Calculated properties

- orthorhombic Hf0.5Zr0.5O2(100) on amorphous SiO2, O vacancy with added H (charge +1; 0.8 Å into the orthorhombic Hf0.5Zr0.5O2 from the interface; nearest its centre are H at 0.0 Å, Zr at 2.0 Å and Hf at 2.0 Å) in a stack: PBEsol on HSE06 geometries (remark: atoms' shifts narrowly missed their lab check; one small model of the interface; the alloy is an ordered stand-in) defect-induced initial-state O 1s core-level shift for one atom 3.2 Å from the defect center 0.30 eV, defect-induced initial-state Hf 4f core-level shift for one atom 3.2 Å from the defect center 0.19 eV
- amorphous HfO2 on amorphous InGaZn4O7, O vacancy with added NH (charge +6; 1.6 Å into the amorphous InGaZn4O7 from the interface; nearest its centre are O at 1.7 Å, O at 1.8 Å and H at 1.9 Å) in a stack: PBEsol on HSE06 geometries (remark: atoms' shifts narrowly missed their lab check; one small model of the interface; includes a wider rearrangement of the stack; an unsure alignment; atoms move off their sites; the passivant doesn't stay bonded at the defect) defect-induced initial-state O 1s core-level shift for one atom 1.7 Å from the defect center 3.33 eV, defect-induced initial-state O 1s core-level shift for one atom 1.8 Å from the defect center 0.08 eV, defect-induced initial-state Zn 2p core-level shift for one atom 2.0 Å from the defect center 0.10 eV, defect-induced initial-state O 1s core-level shift for one atom 2.1 Å from the defect center 3.59 eV, defect-induced initial-state O 1s core-level shift for one atom 2.5 Å from the defect center 0.50 eV, defect-induced initial-state Hf 4f core-level shift for one atom 2.5 Å from the defect center 0.30 eV
- HfO₂ on Si(110) with an interfacial SiO₂ layer, O vacancy (charge +2; 0.6 Å into the amorphous SiO2 from the SiO2/HfO2 interface nearest the channel's upper face; nearest its centre are O at 1.7 Å, Hf at 2.3 Å and O at 2.5 Å) in a stack: PBEsol on HSE06 geometries (remark: atoms' shifts narrowly missed their lab check; one small model of the interface; includes a wider rearrangement of the stack) initial-state contribution to the defect-induced O 1s binding-energy shift ΔEB of an individual atom 3.3 Å from the defect center (algebraically lower of 2 distinct shifts at that distance) 0.23 eV, defect-induced O 1s core-level binding energy shift (initial-state approximation, single atom at 3.3 Å from the defect centre, higher-valued of 2 groups there) 0.29 eV, defect-induced initial-state O 1s core-level shift for one atom 3.5 Å from the defect center 0.25 eV, defect-induced initial-state Si 2p core-level shift for one atom 3.5 Å from the defect center 0.48 eV, defect-induced initial-state Si 2p core-level shift for one atom 3.6 Å from the defect center 0.52 eV
- orthorhombic Hf0.5Zr0.5O2 between TiN(111) electrodes, Cl on O's site (1.6 Å into the orthorhombic Hf0.5Zr0.5O2 from the electrode's outer plane that the polarization points towards; nearest its centre are Cl at 0.0 Å, Ti at 2.5 Å and Ti at 2.5 Å) in a stack: PBEsol on r2SCAN geometries (remark: atoms' shifts narrowly missed their lab check; one small model of the interface; includes a wider rearrangement of the stack; atoms move off their sites; the stack's own moments are left out) defect-induced initial-state O 1s core-level shift for one atom 3.4 Å from the defect center -0.01 eV, defect-induced initial-state Hf 4f core-level shift for one atom 3.5 Å from the defect center 0.15 eV